First-principles data

Compound	Case	Method	Remark	Result
the reaction Al(CH3CH(CH2)CH3)(Me-amd)* → Al(Me-amd)* + CH3CH(CH2)CH3* on Al-terminated NiAl(100)	Me-amd: N,N'-dimethylacetamidinate	rev-vdW-DF2	this method puts whole depositions too far uphill	reaction energy E_rxn, non-interacting separate adsorbates -0.04 eV
reaction Hf(cyclo[CCHCHCHCH])(Cp)* → Hf(cyclo[CCHCHCHCH])* + (Cp)* on Hf/N-terminated HfN(100)	-	rev-vdW-DF2	this method puts whole depositions too far uphill	reaction energy E_rxn, non-interacting separate adsorbates 0.78 eV
fluorinated β-phase Ga2O3(010) with 11.6 F per square nanometre	ligand transfer F* + TiCl4 → Cl* + TiFCl3, which hands Cl to a top Ga atom (originally bonded to 3 F and 2 O; already with 1 Cl in place of as many F), 1.37 nm² supercell	ωB97M-V//r2SCAN+rVV10	not checked against measurements; the ligand ends on another atom; the surface is metastable, as it has a lower form	reaction energy from the deepest bound state found to the separated products 1.42 eV
Al(CH3CH(CH2)CH3)3(ad) + RuCl2(CO)3(ad) → Al(CH3CH(CH2)CH3)3Cl(ad) + RuCl(CO)3(ad) on RuAl(110) (Al/Ru-terminated)	-	RPBE//rev-vdW-DF2	this method puts whole depositions too far uphill	reaction energy E_rxn, non-interacting separate adsorbates 0.00 eV
bare Pt(111)	reaction ZnEt2 → ZnEt* + Et* (dissociative adsorption), 1.07 nm² cell	rev-vdW-DF2//r2SCAN+rVV10	not checked against measurements; its electronic state is in doubt	reaction energy from separated reactants to product -2.80 eV; reaction energy relative to the separated reactants, product at the best site found -2.86 eV
N2O* → NO* + N* step on the (0001) facet of Ru precovered with 1.3 hfac per nm²	1.59 nm² cell, hfac: hexafluoroacetylacetonate	r2SCAN+rVV10//rev-vdW-DF2	not checked against measurements	reaction energy E_rxn, non-interacting separate adsorbates -2.38 eV
elementary step *CH3OH → *CH3O + *H on tetragonal-phase MoSi2(110) with mixed Mo/Si termination	-	optB88-vdW//rev-vdW-DF2	not checked against measurements	reaction energy E_rxn, non-interacting separate adsorbates -0.38 eV
amorphous SiO2 surface with an OH density of 4.1 nm⁻²	reaction O-H* + O-VOCl2* → (O)2VOCl* + HCl (later ligand exchange; following O-H* + VOCl3 → O-VOCl2* + HCl; the grafted V is bonded to one O of the surface), 1.45 nm² supercell	rev-vdW-DF2//r2SCAN+rVV10	not checked against measurements; one patch of a glass that a learned potential made	energy of reaction to the separated products 0.63 eV; ΔE(ads. products), pre-desorption reaction energy 0.39 eV; E_des of the gaseous product 0.24 eV